DFT results

DFT (r2SCAN) predicts that Sr3YAl8 [R3m] has a plasma frequency of 4.18 eV, a rms Fermi velocity of 6.16 ×10⁵ m/s, a resistivity times mean free path of 17.8 ×10⁻¹⁶ Ω m², a lowest plasma frequency of 3.63 eV, a highest plasma frequency of 4.43 eV and a resistivity times mean free path along best axis of 16.0 ×10⁻¹⁶ Ω m².
DFT (r2SCAN) predicts that Ag5In2Mg2 [Amm2] has a plasma frequency of 6.30 eV, a rms Fermi velocity of 13.0 ×10⁵ m/s, a resistivity times mean free path of 16.4 ×10⁻¹⁶ Ω m², a lowest plasma frequency of 5.22 eV, a highest plasma frequency of 6.78 eV and a resistivity times mean free path along best axis of 14.4 ×10⁻¹⁶ Ω m².
DFT (r2SCAN) predicts that Cu2La5 [C2/c] has a plasma frequency of 1.97 eV, a rms Fermi velocity of 2.08 ×10⁵ m/s, a resistivity times mean free path of 28.7 ×10⁻¹⁶ Ω m², a lowest plasma frequency of 1.87 eV, a highest plasma frequency of 2.04 eV and a resistivity times mean free path along best axis of 26.2 ×10⁻¹⁶ Ω m².
r2SCAN+U gives Cu2F9InRb3 [C2/m] a plasma frequency of 0.32 eV, a rms Fermi velocity of 1.25 ×10⁵ m/s, a resistivity times mean free path of 752 ×10⁻¹⁶ Ω m², a lowest plasma frequency of 0.18 eV, a highest plasma frequency of 0.49 eV and a resistivity times mean free path along best axis of 374 ×10⁻¹⁶ Ω m².
DFT (r2SCAN) gives MgTiPt2Bi2 [I-42d] a plasma frequency of 0.33 eV, a rms Fermi velocity of 1.88 ×10⁵ m/s, a resistivity times mean free path of 943 ×10⁻¹⁶ Ω m², a lowest plasma frequency of 0.31 eV, a highest plasma frequency of 0.35 eV and a resistivity times mean free path along best axis of 786 ×10⁻¹⁶ Ω m².
DFT (r2SCAN) predicts that SmZn2 [Imma] has a plasma frequency of 3.90 eV, a rms Fermi velocity of 3.92 ×10⁵ m/s, a resistivity times mean free path of 14.2 ×10⁻¹⁶ Ω m², a lowest plasma frequency of 3.38 eV, a highest plasma frequency of 4.27 eV and a resistivity times mean free path along best axis of 13.2 ×10⁻¹⁶ Ω m².
DFT (r2SCAN) predicts that AlZn [Cm] has a plasma frequency of 10.80 eV, a rms Fermi velocity of 15.0 ×10⁵ m/s, a resistivity times mean free path of 6.59 ×10⁻¹⁶ Ω m², a lowest plasma frequency of 10.49 eV, a highest plasma frequency of 11.09 eV and a resistivity times mean free path along best axis of 6.36 ×10⁻¹⁶ Ω m².
DFT (r2SCAN) predicts that Y2CoCu [P21/m] has a plasma frequency of 2.17 eV, a rms Fermi velocity of 2.32 ×10⁵ m/s, a resistivity times mean free path of 27.3 ×10⁻¹⁶ Ω m², a lowest plasma frequency of 1.91 eV, a highest plasma frequency of 2.30 eV and a resistivity times mean free path along best axis of 22.9 ×10⁻¹⁶ Ω m².
DFT (r2SCAN) predicts that FeNpRh2 [P4/mmm] has a plasma frequency of 4.54 eV, a rms Fermi velocity of 3.41 ×10⁵ m/s, a resistivity times mean free path of 9.95 ×10⁻¹⁶ Ω m², a lowest plasma frequency of 4.34 eV, a highest plasma frequency of 4.65 eV and a resistivity times mean free path along best axis of 9.52 ×10⁻¹⁶ Ω m².
DFT (r2SCAN) gives FeNiZr [Imma] a plasma frequency of 1.90 eV, a rms Fermi velocity of 1.44 ×10⁵ m/s, a resistivity times mean free path of 21.4 ×10⁻¹⁶ Ω m², a lowest plasma frequency of 1.69 eV, a highest plasma frequency of 2.19 eV and a resistivity times mean free path along best axis of 16.6 ×10⁻¹⁶ Ω m².
DFT (r2SCAN) predicts that CaMg12 [I4/mmm] has a plasma frequency of 4.70 eV, a rms Fermi velocity of 7.22 ×10⁵ m/s, a resistivity times mean free path of 17.2 ×10⁻¹⁶ Ω m², a lowest plasma frequency of 4.40 eV, a highest plasma frequency of 5.26 eV and a resistivity times mean free path along best axis of 14.9 ×10⁻¹⁶ Ω m².
DFT (r2SCAN) predicts that MoV2W [P4/mmm] has a plasma frequency of 7.65 eV, a rms Fermi velocity of 6.77 ×10⁵ m/s, a resistivity times mean free path of 6.25 ×10⁻¹⁶ Ω m², a lowest plasma frequency of 7.59 eV, a highest plasma frequency of 7.75 eV and a resistivity times mean free path along best axis of 6.11 ×10⁻¹⁶ Ω m².
DFT (r2SCAN) gives InMg2Pt3Y3 [Amm2] a plasma frequency of 3.54 eV, a rms Fermi velocity of 3.90 ×10⁵ m/s, a resistivity times mean free path of 16.7 ×10⁻¹⁶ Ω m², a lowest plasma frequency of 2.43 eV, a highest plasma frequency of 4.88 eV and a resistivity times mean free path along best axis of 9.41 ×10⁻¹⁶ Ω m².
DFT (r2SCAN) gives Cu2Pt5Rh [Pbam] a plasma frequency of 5.48 eV, a rms Fermi velocity of 4.87 ×10⁵ m/s, a resistivity times mean free path of 8.62 ×10⁻¹⁶ Ω m², a lowest plasma frequency of 5.32 eV, a highest plasma frequency of 5.60 eV and a resistivity times mean free path along best axis of 8.24 ×10⁻¹⁶ Ω m².
DFT (r2SCAN) predicts that Al2Ni2Y [P4/nmm] has a plasma frequency of 4.72 eV, a rms Fermi velocity of 4.31 ×10⁵ m/s, a resistivity times mean free path of 10.1 ×10⁻¹⁶ Ω m², a lowest plasma frequency of 3.37 eV, a highest plasma frequency of 5.26 eV and a resistivity times mean free path along best axis of 7.93 ×10⁻¹⁶ Ω m².
DFT (r2SCAN) predicts that PtSn4Sr [Cmcm] has a plasma frequency of 4.35 eV, a rms Fermi velocity of 6.31 ×10⁵ m/s, a resistivity times mean free path of 18.0 ×10⁻¹⁶ Ω m², a lowest plasma frequency of 3.93 eV, a highest plasma frequency of 4.64 eV and a resistivity times mean free path along best axis of 15.6 ×10⁻¹⁶ Ω m².